Computed values

Crystal & Space group & System & Method & Result \\
\hline
Sc₁₀TaNb₉O₄₀ & C2, #5 & - & r2SCAN meta-GGA & mean atomic volume 12 Å^3/atom \\
half-Heusler ZrPdPb & F-43m & temperature: 300 & r2SCAN meta-GGA & LTC in the direction of easiest heat flow at 300 K from the phonon Boltzmann equation at the r2SCAN level 10.04 W/(m·K); isotope-pure κ_ph at T = 300 K, averaged over directions (BTE, r2SCAN) 10.23 W/(m·K); four-phonon contribution to the total scattering rate of heat-carrying phonons at 300 K (BTE, r2SCAN) 4.0 %; κ-weighted median phonon MFP (r2SCAN, BTE, 300 K) 104.4 nm; lattice thermal conductivity along the a axis at 300 K from the Boltzmann transport equation with r2SCAN 10.04 W/(m·K); κ_ph(300 K) parallel to b from the Peierls–Boltzmann equation at the r²SCAN level 10.04 W/(m·K) \\